At the r2SCAN level, the (100) surface of PaPt5 (space group F-43m) (ending in Pt over 2 Pt and, on the other side, ending in 2 Pt over Pa) shows an avg. surface energy γs of 1.95 J/m² and a mean tensile surface stress averaged over in-plane directions of 1.6 N/m.

At the r2SCAN level, the (001) surface of Zr3InN (space group Cmcm, #63) (top layer ZrIn, then Zr and, on the other side, top layer Zr, then N) shows an avg. surface energy γs of 1.80 J/m² and a mean tensile surface stress averaged over in-plane directions of 3.1 N/m.

At the r2SCAN level, the (001) surface of Sc3RhC4 (space group C2/m, #12) (top layer 2 C, then 2 Sc, 2 C and Rh and, on the other side, top layer Rh, then Sc) shows an avg. surface energy γs of 1.86 J/m² and a mean tensile surface stress averaged over in-plane directions of 0.0 N/m.

According to r²SCAN+rVV10, the (0001) surface of Sr8AuN4 (space group R-3m) (ending in 4 Sr over 4 N and, on the other side, ending in Au over 4 Sr) has an avg. surface energy γs of 0.57 J/m² and a mean tensile surface stress averaged over in-plane directions of -0.2 N/m.

At the r²SCAN+rVV10 level, the (101) surface of Ba4P2O (space group I4/mmm, #139) (top layer BaO, then Ba and, on the other side, top layer Ba, then P) shows an avg. surface energy γs of 0.53 J/m² and a mean tensile surface stress averaged over in-plane directions of 0.6 N/m.

At the r2SCAN level, the (112) surface of Ca5Ge3 (space group I4/mcm, #140) (top layer 2 Ca, then Ca and, on the other side, top layer Ca, then 2 Ca) shows an avg. surface energy γs of 0.79 J/m² and a mean tensile surface stress averaged over in-plane directions of 0.9 N/m.

At the r2SCAN level, the (10-12) surface of HoAgSn (space group P63mc) (ending in Ag over Sn and 2 Ho and, on the other side, ending in Sn over Ag and 2 Ho) shows an avg. surface energy γs of 1.16 J/m² and a mean tensile surface stress averaged over in-plane directions of 1.0 N/m.

According to r2SCAN, the (101) surface of Fe3Co (space group Immm, #71) (top layer Fe, then Fe and Co and, on the other side, top layer Fe, then Co) has an avg. surface energy γs of 2.86 J/m² and a mean tensile surface stress averaged over in-plane directions of 2.4 N/m.

At the r2SCAN level, the (100) surface of Y2Pt (space group Pnma, #62) (top layer a half-occupied layer of Y, then Y and, on the other side, top layer a half-occupied layer of Y, then Y and Pt) shows an avg. surface energy γs of 1.24 J/m² and a mean tensile surface stress averaged over in-plane directions of 2.1 N/m.

According to r2SCAN, the (101) surface of DyZn12 (space group I4/mmm, #139) (top layer a half-occupied layer of Zn, then Zn and 4 Zn and, on the other side, top layer a half-occupied layer of Zn, then DyZn4) has an avg. surface energy γs of 1.11 J/m² and a mean tensile surface stress averaged over in-plane directions of 0.8 N/m.

At the r2SCAN level, the (10-11) surface of LiNbO2 (space group R3m, #160) (top layer Li, then O and, on the other side, top layer Nb, then O) shows an avg. surface energy γs of 1.97 J/m² and a mean tensile surface stress averaged over in-plane directions of 1.0 N/m.

According to r2SCAN, the (10-11) surface of FeNb3S6 (space group P6322, #182) (top layer Nb, then S, S, Nb, S and Fe and, on the other side, top layer S, then S, Nb, S, S, Nb, S, S, Nb, S and Fe) has an avg. surface energy γs of 1.35 J/m² and a mean tensile surface stress averaged over in-plane directions of 0.5 N/m.